Simulation summary

Calculations on the reaction Si-C + CH3OH → Si-OCH3 + H-C of one molecule with one Si-C bond in organosilicate glass (SiCOH) with 25% of the bridging O atoms replaced by CH2 (Si32C16O48H32 supercell) (product state for one representative 1.85 Å Si–C bond, attacked Si initially coordinated by 2 O and 2 C, leaving C by 2 H and 2 Si at 109°, 109° and 110° to that bond) with r2SCAN+rVV10 (remark: the glass is a bond-switching model) yield a Bader charge of the attacked Si of 3.12 e, a Bader charge of the leaving C of -0.82 e, a Bader charge of the molecule's O of -1.40 e and a Bader charge of the transferred H of 0.06 e. With r2SCAN+rVV10, we obtain for the reaction Si-OH + CH3OH → Si-OCH3 + H2O of one molecule with one Si-OH bond in Si36O75H6 model of amorphous SiO2 with a 1:6 OH-to-Si ratio (at one 1.61 Å bond picked as typical, with the attacked Si bonded to 4 O, and the leaving O to 1 H and 1 Si at an angle of 127° to the bond, at the transition state) (remark: the glass is a bond-switching model; the highest of 2 saddles; a higher saddle may lie on the way) a Bader charge of the attacked Si of 3.26 e, a Bader charge of the leaving O of -1.39 e, a Bader charge of the molecule's O of -1.33 e and a Bader charge of the transferred H of 0.66 e.